{"compound": "BN", "space_group": "Fmm2", "system": "sheet, 1 layer", "method": "rev-vdW-DF2", "energy of cleavage [J/m²]": 0.34}
{"compound": "Hf2SSe3", "space_group": "Pm", "system": "sheet, 3 layers", "method": "r2SCAN+D3(BJ)", "energy of cleavage [J/m²]": 0.34}
{"compound": "H4SnN2F2", "space_group": "C2/m, no. 12", "system": "ultrathin sheet, 2-layer stack", "method": "rev-vdW-DF2", "energy of cleavage [J/m²]": 0.48}
{"compound": "HfSSe", "space_group": "P21/m, no. 11", "system": "ultrathin sheet, 1-layer-thick film", "method": "PW91", "remark": "doubtful: it includes the strain energy of another functional's geometry", "energy of cleavage [J/m²]": -0.01}
{"compound": "WSeS", "space_group": "P-3m1, no. 164", "system": "ultrathin sheet, 3-layer stack", "method": "PBE+D3(BJ)", "energy of cleavage [J/m²]": 0.60}
{"compound": "α-MgCl2", "space_group": "R-3m, no. 166", "system": "ultrathin sheet, 3-layer stack", "method": "PET-OMAD-S+D3(BJ) (machine-learned potential)", "energy of cleavage [J/m²]": 0.29}
{"compound": "BiSbTe3", "space_group": "R3m, no. 160", "system": "ultrathin sheet, 2-layer stack", "method": "PET-MAD-S 1.6+D3(BJ) (machine-learned potential)", "energy of cleavage [J/m²]": 0.35}
{"compound": "3R-WS2", "space_group": "R3m", "system": "sheet, 4 layers", "method": "DFT (LDA)", "energy of cleavage [J/m²]": 0.20}
{"compound": "C", "space_group": "R-3m, no. 166", "system": "ultrathin sheet, 1-layer-thick film", "method": "rVV10", "energy of cleavage [J/m²]": 0.38}
{"compound": "PtS2", "space_group": "P-3m1, no. 164", "system": "ultrathin sheet, 3-layer stack", "method": "PBE+D3(BJ)", "energy of cleavage [J/m²]": 0.61}
{"compound": "CrPCl", "space_group": "P3m1, no. 156", "system": "ultrathin sheet, 1-layer-thick film", "method": "rev-vdW-DF2", "energy of cleavage [J/m²]": 0.37}
{"compound": "ZrTiN2Cl2", "space_group": "Pmm2, no. 25", "system": "ultrathin sheet, 1-layer-thick film", "method": "MACE-MPA-0+D3(BJ) (machine-learned potential)", "energy of cleavage [J/m²]": 0.30}
{"compound": "Ga2TeSe", "space_group": "P3m1, no. 156", "system": "ultrathin sheet, 2-layer stack", "method": "PBE+D3(BJ)", "energy of cleavage [J/m²]": 0.34}
{"compound": "Ga2SeS", "space_group": "C2/m, no. 12", "system": "ultrathin sheet, 1-layer-thick film", "method": "DFT (LDA)", "energy of cleavage [J/m²]": 0.21}
{"compound": "MnNi2Cl6", "space_group": "C2/m", "system": "sheet, 2 layers", "method": "rev-vdW-DF2", "energy of cleavage [J/m²]": 0.24}
{"compound": "1T-PtSe2", "system": "ultrathin sheet, 2-layer stack", "method": "PBE+D3(BJ)", "energy of cleavage [J/m²]": 0.72}